| Compound | Space group | System | lab value | Functional | Remark | Result |
|---|---|---|---|---|---|---|
| C6HfMo2Si3 | P3m1 | - | - | HSE06 | - | calculated Eg 0.00 eV |
| BAlPSb | I212121 | - | - | WC | doubtful: it includes the strain energy of another functional's geometry | energy per atom referenced to the P-4m2 atomic arrangement -32.09 meV per atom |
| AgInTe2 | Pmc21 | - | - | evGW0@r²SCAN | - | median photon energy hν for optical transitions 4.040 eV |
| BaSe3Y2 | P-3m1 | ordered, space group P-3m1 | - | HSE06 | doubtful: it includes the strain energy of another functional's geometry | energy per atom referenced to the C2/m atomic arrangement 18.94 meV per atom |
| Ni2In-type calcium hydride | - | input structure: Cmcm, No. 63 | CaH2 (orthorhombic, C29 type, Pnma): formation enthalpy -45.1 kcal/mol, or -0.652 eV/atom | HSE06 | - | ΔEf -0.55 eV per atom |
| Mo3W3Sn2 | R-3 | - | - | SevenNet-l3i5 (machine-learned potential) | - | lowest zone-centre optic mode frequency (negative when imaginary) 83.97 1/cm |
| CsGaCdCl6 | P312 | - | - | PBEsol | - | Hill shear modulus 6.61 GPa; E_VRH 17.72 GPa; elastic stiffness coefficient c11 34.14 GPa; elastic stiffness coefficient c12 18.36 GPa; elastic stiffness coefficient c13 11.99 GPa |
| Cu2Hf | I4/mmm | at the lattice parameters of HfAu2 | - | r2SCAN | - | avg. NN distance rNN 2.863 angstrom; avg. NN distance at the Cu site (10 neighbors) 2.895 angstrom |
| hexagonal zirconium monoxide | - | pressure: 20 GPa | - | r2SCAN | - | volume change -7.725 % |
| BaMg2LaCo | P4/mmm | - | - | AM05 | - | density of states within about 0.2 eV of the Fermi energy 0.729 states/eV per atom |
| Li2Sn2Y | P4/nmm | - | - | HSE06 | - | calculated Eg 0.00 eV |
| CdNiO2 | Pmmm | - | - | PBEsol+SOC | - | largest local magnetic moment (spin contribution) 1.364 μB; magnitude of the largest atomic orbital magnetic moment 0.166 μB |
| Al2Ca3Ga4 | C2/m | - | - | PBEsol | - | density of states within about 0.2 eV of the Fermi energy 0.385 states/eV per atom |
| CoNi5Ge3 | Amm2 | - | - | MACE-MPA-0 (machine-learned potential) | - | ΔEf -0.27 eV per atom |
| HgMn2GeO6 | R3 | - | - | M06-SX | - | calculated Eg 2.91 eV |
| YbI2 | Pnma | - | - | PBEsol | - | bulk modulus B0 21 GPa |